{"formula": "MoNb2Se2Te4", "sg": "P3m1", "case": "Bi_Te (site 3 of 4), site fraction 1/16", "xc": "r2SCAN+rVV10", "substitution energy [eV]": 1.03}